rev-vdW-DF2 predicts that atomic B on the Si-terminated NbSi2(10-12) surface (1.0 B atoms/nm², most stable site) has a vibrational wavenumber of B in the frozen host (lowest of its three modes) of 374 cm-1, a wavenumber ν̃ of the second highest of three localised boron vibrations in a static lattice of 550 cm-1 and a B local vibrational mode (LVM) frequency, highest of three, host frozen of 642 cm-1.